DFT results

When the dissociative (e,2e) reaction of gas-phase CF2I leading to neutral CF2 and the I⁺ ion is calculated with ωB97M-V//ωB97X-D3(BJ) (remark: not checked against measurements), the 0 K thermochemical threshold energy is 10.95 eV.